| Compound | Symmetry | Case | Method | Result | expt. |
|---|---|---|---|---|---|
| Sb2Po2Te | R-3m | - | r²SCAN+D4 | B0 34 GPa | - |
| Ni2CdPb (110) surface | #225 | spin-unpolarized | r²SCAN+rVV10 | surface energy σ 1.0 J m⁻² | - |
| Cs3Bi2Cu3S6 | #12 | - | r²SCANh | calculated direct gap Eg^dir 1.66 eV; crystal density 5.11 g/cm^3; energy relative to the most stable decomposition products 14 meV/atom | - |
| Mn3Co4Ga | I4/mmm | - | r2SCAN | magnetic moment per atom 1.5 μ_B/atom | - |
| pentavanadium octasulfide | #12 | - | r2SCAN | crystal density 3.76 g/cm^3; energy relative to the most stable decomposition products -21 meV/atom; cohesive energy (E_coh) 4.81 eV/atom | density = 3.9 g/cm³ (single crystal, F2/m setting, measured density) |
| Rb2SrTc2O5F2 | #139 | - | r2SCAN | heat of formation -2.4 eV/atom | - |
| MgTi4Fe2 | #139 | double counting: fixed, bands: r2scan, kelvin: 600 | r²SCAN+DMFT at 600 K with a fixed double counting, paramagnetic | energy gap from paramagnetic DMFT 0.0 eV; DMFT mass enhancement 1/Z 1.29; linear specific-heat coefficient γ (DMFT, per f.u.) 31.7 mJ/(mol K²); maximum single-axis long-lived local moment of the paramagnetic phase from DMFT 0.28 μB; largest instantaneous local magnetic moment along one axis from DMFT 1.72 μB | - |
| Mo5NiP2 | Pmmn | - | r²SCAN+rVV10 | crystal density 8.84 g/cm^3; energy relative to the most stable decomposition products 91 meV/atom; cohesive energy (E_coh) 5.57 eV/atom; electronic density of states at the Fermi level N(EF) 0.58 per eV per atom | - |
| Mn3Sn | #59 | - | r²SCAN+rVV10 | crystal density 7.39 g/cm^3; cohesive energy (E_coh) 3.53 eV/atom; electronic density of states at the Fermi level N(EF) 0.652 per eV per atom | - |
| FeBeB2 | #38 | - | PBEsol | B0 254 GPa | - |
| Ni2Hf3Si2O4 | I4/mmm | - | r2SCAN | crystal density 9.53 g/cm^3; energy relative to the most stable decomposition products 260 meV/atom; cohesive energy (E_coh) 6.63 eV/atom; electronic density of states at the Fermi level N(EF) 0.37 per eV per atom | - |
| CuRhO3 | #2 | - | r²SCAN+U+rVV10 | maximum atomic magnetic moment μ_max 0.63 μB; volume magnetization μ0M 0.00 T; FM stabilisation energy against the most favourable competing order -7 meV per magnetic atom | - |
| CoMnAlO4 | #74 | - | r²SCAN+U | magnetic moment per atom 0.0 μ_B/atom | - |
| LaBiSnS5 | Pnma | - | r²SCAN+rVV10 | V/N 25 A^3/atom | - |
| Fe7Ge (111) surface | #225 | - | r²SCAN+rVV10 | surface energy σ 2.4 J m⁻² | - |
| Nb3V2Mn7 (01-15) surface | #160 | - | r2SCAN | surface energy σ 2.4 J m⁻² | - |
| NbMnB2 | #62 | - | r2SCAN | heat of formation -0.6 eV/atom | - |
| ScSiBi4 | #12 | spin-unpolarized | r²SCAN+rVV10 | heat of formation -0.2 eV/atom | - |
| CsBaBi | #216 | - | r²SCAN+rVV10 | B0 17 GPa | - |
| NiRuCl6 | #5 | - | r²SCAN+U+rVV10 | rigidity modulus 12 GPa; Young's modulus 31 GPa | - |
| Sr2NiGa5Si | #63 | - | PBEsol | crystal density 5.77 g/cm^3; electronic density of states at the Fermi level N(EF) 0.40 per eV per atom | - |
| LiAl5S8 | #216 | - | r2SCAN | crystal density 2.64 g/cm^3; energy relative to the most stable decomposition products 5 meV/atom; cohesive energy (E_coh) 4.39 eV/atom | Li0.5Al2.5S4 (alloy, spinel, Fd-3m): density = 2.65 g/cm³ (X-ray density) |
| Cu3Si4O10(OH)2·H2O | P1 | - | r²SCAN+U+rVV10 | heat of formation -2.0 eV/atom | - |
| Co3Pt7 | C2/m | - | r2SCAN | magnetic moment per atom 0.9 μ_B/atom | - |
| Ti8MnAl7 | #139 | double counting: fixed, kelvin: 600 | PBEsol+DMFT at 600 K with a fixed double counting | DMFT magnetic-ion character of the band-edge states (lesser of the two edge values, 0 if there is no gap or a broad band defines it) 0.00 % | - |
| KLi2BaNb2As4 | P-4m2 | - | r2SCAN | crystal density 4.61 g/cm^3; energy relative to the most stable decomposition products 160 meV/atom; cohesive energy (E_coh) 3.78 eV/atom; electronic density of states at the Fermi level N(EF) 0.38 per eV per atom | - |
| GeSbBr8 | #2 | - | r²SCAN+rVV10 | V/N 33 A^3/atom | - |
| Sc2GaAl | #225 | - | PBEsol | magnetic moment per atom 0.0 μ_B/atom | - |
| Fe6NiPt | #225 | - | r2SCAN | crystal density 9.84 g/cm^3; energy relative to the most stable decomposition products 98 meV/atom; cohesive energy (E_coh) 4.84 eV/atom; electronic density of states at the Fermi level N(EF) 1.01 per eV per atom | - |
| Co2Al9 | P21/c | - | r2SCAN | magnetic moment per atom 0.0 μ_B/atom | - |
| Co4Rh3Pt | #42 | - | r2SCAN | maximum atomic magnetic moment μ_max 2.17 μB; volume magnetization μ0M 1.21 T; magnitude of the spin polarisation P at the Fermi energy 51 %; FM stabilisation energy against the most favourable competing order 155 meV per magnetic atom | - |
| BaZnSb2O5 | #15 | - | r2SCAN | crystal density 5.44 g/cm^3; energy relative to the most stable decomposition products 70 meV/atom; cohesive energy (E_coh) 4.37 eV/atom | - |